Simulation summary

Q: What does DFT (PBEsol) give for Mn5In in Cmmm (+2% uniaxial strain along [010], other dimensions held)?
A: The N(E) within ~0.2 eV of E_F is 0.992 states/eV per atom, the spin polarization around the Fermi energy is 0.05 %, the max. atomic spin moment m_s is 3.176 μ_B, the strain energy E_s is 3.437 meV/atom and the uniaxial stress (tension positive) is 4.493 GPa.

Task: estimate the HSEsol result for Co7Ga in I4/mmm, No. 139.
Answer: N(E) within ~0.2 eV of E_F 0.373 states/eV per atom, spin polarization around the Fermi energy -39.58 % and max. atomic spin moment m_s 2.005 μ_B

Q: What does hybrid DFT (HSE06) give for SrPbBi2 in P4/mmm, No. 123 (on the lattice of SrGaBi2)?
A: The N(E) within ~0.2 eV of E_F is 0.565 states/eV per atom and the average Fermi velocity is 7.269 10⁵ m/s.

Task: estimate the r2SCAN+D3(BJ) result for Nb5Te2 in I4/mmm, No. 139 (-1% biaxial strain in the (001) plane).
Answer: N(E) within ~0.2 eV of E_F 0.799 states/eV per atom, strain energy E_s 3.520 meV/atom and half-trace of the in-plane stress tensor (compression negative) -2.403 GPa

Task: estimate the SOGGA result for VTaMnGe in F-43m, No. 216.
Answer: N(E) within ~0.2 eV of E_F 1.248 states/eV per atom, average Fermi velocity 2.460 10⁵ m/s, C11 199.2 GPa, C12 227.6 GPa and C44 36.87 GPa

Task: estimate the rev-vdW-DF2 result for Ta2PdS6 in C2/m, No. 12 (-1.5% biaxial strain in the (001) plane).
Answer: N(E) within ~0.2 eV of E_F 0.152 states/eV per atom

Task: estimate the mBEEF result for Pt4Cu3Ag2 in Imm2, No. 44 (on the lattice of Rh4Cu3Ag2).
Answer: N(E) within ~0.2 eV of E_F 0.660 states/eV per atom

Task: estimate the DFT (r2SCAN) result for In2Cu3SnSb3 in Cm (-1.5% uniaxial strain along [010]) (remark: doubtful).
Answer: N(E) within ~0.2 eV of E_F 0.441 states/eV per atom